r²SCAN gives F at the Σ9 (221)[1-10] symmetric tilt grain boundary in fcc Rh (1.15 solute atoms per nm²) (remark: this method missed its lab check) a segregation energy from its most stable site in bulk Rh (negative if bound) (most stable site) of -1.23 eV.